hybrid DFT (HSE06) run on KLiTe (P4/nmm) finished: calculated E_gap = 3.37 eV
DFT (r2SCAN) run on CaFeN (P42/mmc) finished: calculated E_gap = 0.00 eV
r2SCAN+rVV10 run on boron oxide-II finished: calculated E_gap = 9.36 eV [experiment: B2O3 (phase not stated): band gap = 9.0 eV]
hybrid DFT (HSE06) run on CaThNb2O8 (C2) finished: calculated E_gap = 5.32 eV
hybrid DFT (HSE06) run on SiICl (P21/m) finished: calculated E_gap = 2.02 eV
r2SCAN+rVV10 run on NdSbTe (P4/nmm) (remark: 4f levels left out) finished: calculated E_gap = 0.00 eV
DFT (r2SCAN) run on TlBa2VO6 (Fm-3m) finished: calculated E_gap = 1.74 eV
DFT (r2SCAN) run on Pt5AgSi (P4/mmm) finished: calculated E_gap = 0.00 eV